Computed values

According to hybrid DFT (HSE06), O substituting for N (4-fold site) in Li3H3N2 (Pm) (1 in 8) has a calculated widest DOS gap near the Fermi level E_F of 1.964 eV and a calculated electronic gap between occupied and empty levels of 0.000 eV.
According to SevenNet-0 (machine-learned potential), the Ni_Cu^0 defect (next to 8 Cu and 2 Ni) in triclinic Cu11LaNi (P-1, #2) (vs. pure elements, 26 atoms/cell) has a formation enthalpy of -0.1 eV.